DFT results

crystal, symmetry, theory, calculated bandgap [eV]
AlIrMg2, #194, DFT-r2SCAN, 0.00